First-principles data

RPBE run on In4 cluster adsorbed on clean RuAl(110), lowest-lying isomer found, unreacted with the support (remark: the same calculation in r2SCAN+rVV10 missed its lab check; a larger cell may hold a lower, longer shape) finished: Eb = [n E_adatom/slab − E_cluster/slab − (n − 1) E_slab]/n = -0.06 eV, energy to remove one atom from the cluster as an isolated adatom = -0.22 eV, cohesive energy per atom of the adsorbed cluster, including its bonding to the surface, vs. free atoms (positive = bound) = 2.64 eV, energy to split into supported clusters of 2 and 2 atoms = -0.25 eV
PBEsol on r²SCAN geometries run on PtAl2 in Fm-3m, vacancy-assisted Cu migration, Al-site species + V_Al pair, chemical-potential range cut off by elemental precipitation or spontaneous vacancies, stability against other compounds not imposed (remark: the same calculation in r2SCAN missed its lab check; diffusion in real samples may be far faster) finished: Q with thermal equilibrium vacancies (Pt-rich limit) = 2.09 eV, Q with thermal equilibrium vacancies (Al-rich limit) = 3.39 eV
HSE06 run on C in Fd-3m, Mg on C's site next to interstitial C, in its lowest form at each charge finished: E(2-/-) - E_VBM = 4.45 eV, pressure derivative of the (-1/-2) level position above the valence-band maximum = 2 meV/GPa, rate of change with pressure of EC − ET for the (-1/-2) level = 3 meV/GPa
r²SCAN with a full core hole run on amorphous gallium-zinc oxide (5:1 Ga:Zn), O atom (neighbours Ga at 1.81 Å (which has 4 O), Ga at 1.93 Å (5 O), Ga at 1.95 Å (5 O)), pristine structure from quench run 2, 1 eV line broadening, absolute energy scale set by the measured peak of ZnO (remark: not checked against measurements; a learned potential made the glass) finished: O K-edge σ_abs at peak 1 of 4 = 1.21 Mb, O K-edge XAS intensity at the top of peak 2 of 4 (as a cross section) = 0.94 Mb, O K-edge XANES peak cross-section (peak 3 of 4) = 0.62 Mb, O K-edge absorption cross section at the 4th of 4 peaks = 0.41 Mb
r²SCAN on HSE06 geometries run on wurtzite AlN in P63mc, Si on Al's site next to Y on Al's site, charge 0, spin 1/2, about C1 symmetry, nucleus: Al with 4 N at 1.87 to 1.90 Å, 3.13 Å from the atom with the most spin finished: ²⁷Al nuclear quadrupole coupling constant (NQCC) = -2.37 MHz, Voronoi spin population of the atom = 0.015 electrons
r²SCAN run on initially bare TiN(100), after 2.8 exchanges per nm² of N for 3 Cl, one impact of a neutral 25 eV Ar atom, incident along the normal, aimed at a point 0.1 Å from the highest Ti atom, on a line that passes 0.10 Å from Ti at the top and 0.09 Å from N 1.9 Å below the top, slab at 0 K, at the moment of the greatest force on the projectile (remark: not checked against measurements; one trajectory, not a mean) finished: potential energy referenced to the undisturbed surface and a distant projectile = 16.00 eV
RPBE on r²SCAN geometries run on HfB2 in P6/mmm, substitutional K impurity at the Hf site (KHf), chemical potentials bounded by the elemental phases or spontaneous vacancy formation, competing compounds not considered (remark: not checked against measurements; may not be converged with the cell's size) finished: K impurity formation energy in the Hf-rich limit, referenced to bulk K = 7.25 eV, K impurity formation energy in the B-rich limit, referenced to bulk K = 4.31 eV
r²SCAN with a full core hole run on amorphous InGaZnO4 quenched at 270 K/ps, O atom (neighbours Ga at 1.85 Å (which has 4 O), Ga at 1.85 Å (4 O), In at 2.26 Å (5 O); 2.37 Å from the defect) at an O vacancy (charge +2; the missing O was bonded to 2 Ga and 1 Zn; nearest metals Ga at 2.1 Å, Ga at 2.7 Å, Zn at 2.7 Å, Ga at 3.4 Å and Zn at 3.9 Å), broadened by 1 eV, energy scale aligned to the experimental peak of ZnO (remark: such values missed their lab check; a learned potential made the glass) finished: oxygen K-edge photoabsorption onset (defined by σ reaching 0.25 Mb) = 532.44 eV, center of mass of the O K-edge XAS spectrum between 528 and 548 eV = 538.57 eV, photon energy of the 1st of 2 absorption maxima at the oxygen K edge = 534.0 eV, O K-edge XAS peak position (peak 2 of 2) = 539.1 eV
B3LYP-D4/C-PCM run on water attack on cluster-modeled CdTe (Cd(OH)(H2O)2-TeH) with Cd-Te bond rupture in aqueous solution, neat H₂O, hydrolytic route, 3 added explicit H₂O (remark: this method missed its lab check; the metal has fewer neighbors than in many solids, so may react far more easily than its film; the metal may hold too few waters; ωB97M-V's barriers on metals are below measured ones) finished: ΔG(lower → upper point) at T = 25 °C using the barrier-determining pair from ωB97M-V = 73.4 kJ/mol
ωB97X-D3(BJ) run on gas-phase proton-transfer reaction NiCl2 + HI → NiClI + HCl finished: length of the reacting Ni–Cl bond in the first reactant = 2.07 Å, Ni-Cl Mayer BO (reacting bond, reactant 1) = 1.15, Ni Hirshfeld charge (first reactant) = 0.41 e, internuclear distance of the reacting H–I bond in the second reactant = 1.61 Å, BO_Mayer(H–I) of the reacting bond in reactant 2 = 0.99
PBEsol on HSE06 geometries run on monoclinic Ga2O3, Ca–vacancy defect pair (CaGa–VO), charge +3, spin 1, on the Ga site with 4 O at a mean 1.84 Å and the O site with 3 Ga at a mean 1.91 Å, about C1 symmetry finished: combined contribution of all calcium atoms to the net spin magnetisation = -0.01 electrons, combined contribution of all gallium atoms to the net spin magnetisation = -0.04 electrons, combined contribution of all oxygen atoms to the net spin magnetisation = 2.04 electrons
r²SCAN run on amorphous gallium-zinc oxide (1:5 Ga:Zn), O atom (neighbours Zn at 1.94 Å (which has 4 O), Zn at 1.95 Å (3 O), Zn at 2.00 Å (4 O), Zn at 2.09 Å (5 O); 3.69 Å from the defect) at an O vacancy holding one H (charge 0; as H on metal; the missing O was bonded to 5 Zn; nearest metals Zn at 2.0 Å, Zn at 2.2 Å, Zn at 2.2 Å, Zn at 2.4 Å and Zn at 2.5 Å) (remark: not checked against measurements; a learned potential made the glass; it may ionize in a larger cell; this form is never the stable one in HSE06) finished: Fermi contact coupling A_iso of ¹⁷O = -67.8 MHz, principal ¹⁷O hyperfine coupling constant of smallest magnitude = -58.3 MHz, principal value of A(¹⁷O) with the second-largest magnitude = -58.6 MHz, ¹⁷O hyperfine coupling Azz (largest-magnitude principal value) = -86.4 MHz
r²SCAN-D4//ωB97X-D3(BJ) run on intermediate of the gas-phase ligand exchange Ni(CH2CHCH2)Cp + Al(N(CH3)2)3 → Ni(N(CH3)2)Cp + Al(CH2CHCH2)(N(CH3)2)2, total spin 0, having both the existing and the new bonds (remark: not checked against measurements) finished: H(298 K) − ΣH(free reactants, 298 K) = -56.0 kJ/mol
PBE0-D3(BJ)/SMD//B3LYP-D4 run on Si–Ge bond-breaking reaction in the etching of SiGe by aqueous HF2⁻ with NH4⁺, modeled by the SiH(GeH3)2-GeH3 cluster, microsolvated by 3 additional H2O, c(preassociated etchant) = 1 mol/L, associative path (remark: this method missed its lab check; the change with temperature is unreliable; ωB97M-V's barriers for Ge and SiGe are far above those from measured etch rates) finished: log10 of the pseudo-first-order Eyring rate constant per bond in s⁻¹ at 80 °C and 1 mol/L preassociated etchant = -4.1
HISS run on substitutional Sn on an In site near the amorphous Al2O3/amorphous In3GaZn2O8 interface, 6.6 Å into the amorphous In3GaZn2O8 from interface 1, at a site bonded to 6 O, Fermi level at the VBM of amorphous In3GaZn2O8, against grey Sn and tetragonal In (remark: one site in one model; a hybrid's energy for a metal is a doubtful reference; not checked against measurements) finished: formation energy, charge state +1 = -3.01 eV
HSE06 run on monoclinic ZrO2 in P21/c, Rh on Zr's site, charge +2, spin 3/2, about C1 symmetry, nucleus: O with 3 Zr at 2.18 to 2.25 Å and 1 O at 2.49 Å, 2.87 Å from the atom with the most spin (remark: a lower, rearranged state exists) finished: ¹⁷O hyperfine coupling (Axx + Ayy + Azz)/3 = -16.2 MHz, ¹⁷O anisotropic HFCC A_aniso (A∥ = A_iso + 2A_aniso) = -40.6 MHz, ¹⁷O quadrupole coupling constant = -13.2 MHz, asymmetry parameter of the electric-field-gradient (EFG) tensor = 0.03, Voronoi spin population of the atom = 0.798 electrons, site-projected net spin of s character (PAW sphere) = 0.012 electrons